{"compound": "gaseous Mo(EtCp)(CO)", "system": "name: carbonyl(ethylcyclopentadienyl)molybdenum", "method": "ωB97M-V//ωB97X-D3(BJ)", "electronic energy of the sextet relative to the doublet [eV]": 0.16, "electronic energy of the quartet relative to the doublet [eV]": 0.27}
{"compound": "gaseous Mo(MeCp)(CO)", "system": "name: carbonyl(methylcyclopentadienyl)molybdenum", "method": "ωB97M-V//ωB97X-D3(BJ)", "remark": "a ground state's spin is unsure", "electronic energy of the sextet relative to the doublet [eV]": 0.14, "electronic energy of the quartet relative to the doublet [eV]": 0.27}